Simulation summary

RPBE//rev-vdW-DF2 run on CNH2* dissociation to NH2* and C* over Si-terminated tetragonal WSi2 (112) (remark: the surface itself rearranges) finished: activation barrier from the adsorbed reactant = 1.00 eV
r²SCAN+rVV10//rev-vdW-DF2 run on dissociation of adsorbed SiF3CH3 into adsorbed SiF2CH3 and F on Ru(0001) (remark: the same calculation in rev-vdW-DF2 missed its lab check; DFT didn't follow the whole path) finished: activation barrier from the adsorbed reactant = 0.30 eV, energy of the transition state relative to the gas-phase reactant = -0.13 eV
rev-vdW-DF2 run on the reaction Ti(CH3CH(CH2)CH3)Cl3* → Ti(CH3C(CH2)CH3)Cl3* + H* on Al-terminated γ-TiAl(110) (remark: this method missed its lab check; further bonds break past the saddle) finished: activation barrier from the adsorbed reactant = 0.72 eV
r²SCAN+rVV10//rev-vdW-DF2 run on dissociation of adsorbed SiFI2 into SiFI* and I* on Si-terminated NbSi2(10-12) (remark: the same calculation in rev-vdW-DF2 missed its lab check; the saddle has no imaginary mode on a rigid slab; the barrier may be too low, as DFT didn't follow the whole path) finished: activation barrier from the adsorbed reactant = 0.00 eV
RPBE//rev-vdW-DF2 run on dissociation of adsorbed CH3C(CH)OH into adsorbed CH2C(CH)OH and H on Pt(111) finished: activation barrier from the adsorbed reactant = 1.06 eV
rev-vdW-DF2 run on formation of 2 SiH3* from adsorbed Si2H6 on the Si-terminated (011) facet of IrSi (axis lengths c > a > b) (remark: this method missed its lab check; it probably has a faster way to split; only an estimate, as no saddle converged; further bonds break past the saddle) finished: activation barrier from the adsorbed reactant = 0.60 eV, energy of the transition state relative to the gas-phase reactant = 0.15 eV
RPBE//rev-vdW-DF2 run on decomposition of adsorbed Rh(CO)4 to adsorbed Rh(CO)3 and adsorbed CO on Rh(111) with 4.0 preadsorbed O atoms per nm², slab cell with a surface area of 1.01 nm² (remark: a ligand is bound by another atom than usual; the layer rearranges into a higher form than its reference, and a lower one may exist; the search may have missed a lower arrangement of the layer) finished: activation barrier from the adsorbed reactant = 0.08 eV
RPBE//rev-vdW-DF2 run on loss of one Br atom from adsorbed SiHBr to the surface, forming SiH* and Br*, on Si-terminated MoSi2(112) in the tetragonal phase finished: activation barrier from the adsorbed reactant = 0.16 eV
rev-vdW-DF2 run on *MoO((CH3)3CN) → *Mo((CH3)3CN) + *O step on molybdenum (321) (remark: this method missed its lab check) finished: activation barrier from the adsorbed reactant = 0.92 eV
RPBE//rev-vdW-DF2 run on Ta–ligand bond breaking in Ta(N(CH3)2)3* to form Ta(N(CH3)2)2* and N(CH3)2* on the Al-terminated Al3Ta(110) slab finished: activation barrier from the adsorbed reactant = 0.98 eV
r²SCAN+rVV10//rev-vdW-DF2 run on CH3OH(ads) → CH2OH(ads) + H(ads) on Ir(111) at a F precoverage of 13.6 nm⁻², slab cell with a surface area of 1.03 nm² (remark: the same calculation in rev-vdW-DF2 missed its lab check on clean surfaces' barriers) finished: activation barrier from the adsorbed reactant = 0.58 eV, reverse activation barrier from the separately adsorbed products = 0.64 eV, energy of the transition state less that on the clean surface, both relative to the gas = -1.59 eV
r²SCAN+rVV10//rev-vdW-DF2 run on surface reaction SiH3CH3_ads → CH3_ads + SiH3_ads at the Co/Si-terminated (100) surface of CoSi (remark: the same calculation in rev-vdW-DF2 missed its lab check; it probably has a faster way to split; the slab's lower magnetic state isn't used) finished: activation barrier from the adsorbed reactant = 1.00 eV, energy of the transition state relative to the gas-phase reactant = -0.47 eV
RPBE//rev-vdW-DF2 run on the reaction Al(CH3CH(CH2)CH3)2(acac)* → Al(CH3CH(CH2)CH3)(acac)* + CH3CH(CH2)CH3* on Al/Sc-terminated Al3Sc(111), acac: acetylacetonate (remark: the reactant is unbound in this method, so this means little) finished: activation barrier from the adsorbed reactant = 1.27 eV
r²SCAN+rVV10//rev-vdW-DF2 run on the reaction Hf(NH2)Cl3* → Hf(NH)Cl3* + H* on Hf/N-terminated HfN(100) (remark: the same calculation in rev-vdW-DF2 missed its lab check; the program warned about an electronic state) finished: activation barrier from the adsorbed reactant = 1.40 eV
RPBE//rev-vdW-DF2 run on dissociation of adsorbed CH2CO into adsorbed CH2C and O on Ni(111) finished: activation barrier from the adsorbed reactant = 1.10 eV, energy of the transition state relative to the gas-phase reactant = 0.69 eV
rev-vdW-DF2 run on the reaction SiH3OCH(CH2N(CH3)2)(CH3)* → SiH2OCH(CH2N(CH3)2)(CH3)* + H* on Ni/Si-terminated NiSi(111) (remark: this method missed its lab check; the saddle has no imaginary mode on a rigid slab; it probably has a faster way to split; DFT didn't follow the whole path) finished: activation barrier from the adsorbed reactant = 0.92 eV, energy of the transition state relative to the gas-phase reactant = -0.22 eV
rev-vdW-DF2 run on surface dissociation step CH3N(CH3)CH2CHN(CH2)CH3* + * → CH3N(CH3)CH2CHN(CH)CH3* + H* on Al/Co-terminated CoAl(110) (remark: this method missed its lab check) finished: activation barrier from the adsorbed reactant = 0.51 eV
r²SCAN+rVV10//rev-vdW-DF2 run on reaction O2* → 2 O* on Sc/Si-terminated ScSi(010) (axes c < a < b) (remark: the same calculation in rev-vdW-DF2 missed its lab check; the program warned about an electronic state; it probably has a faster way to split) finished: activation barrier from the adsorbed reactant = 0.35 eV, energy of the transition state relative to the gas-phase reactant = -3.63 eV
RPBE//rev-vdW-DF2 run on dissociation of adsorbed CH3CH(CH3)N into CH3C(CH3)N* and H* on Si-terminated NiSi2(111) finished: activation barrier from the adsorbed reactant = 0.43 eV
optB88-vdW//rev-vdW-DF2 run on splitting of CHCC* into co-products CH* and C2* on the (111) face of copper (remark: the same calculation in rev-vdW-DF2 missed its lab check) finished: activation barrier from the adsorbed reactant = 1.80 eV
rev-vdW-DF2 run on surface dissociation step CH3N(CH3)CH2C(CH3)O* + * → CH3CCH2N(CH3)CH3* + O* on Al/Ni-terminated NiAl(110) (remark: this method missed its lab check) finished: activation barrier from the adsorbed reactant = 0.59 eV, energy of the transition state relative to the gas-phase reactant = -1.01 eV
optB88-vdW//rev-vdW-DF2 run on splitting of Co(CH2CCH2)(CO)* into co-products Co(CH2CCH2)* and CO* on the (0001) face of cobalt (remark: the same calculation in rev-vdW-DF2 missed its lab check) finished: activation barrier from the adsorbed reactant = 0.44 eV
RPBE//rev-vdW-DF2 run on reaction CH3CH2C* → CH3CHC* + H* on Si-terminated ZrSi2(021) (axes c < a < b) finished: activation barrier from the adsorbed reactant = 0.98 eV
rev-vdW-DF2 run on conversion of SiF* to F* + Si* on a PtSi(011) slab with Si termination (bulk axes b < a < c) (remark: this method missed its lab check) finished: activation barrier from the adsorbed reactant = 0.78 eV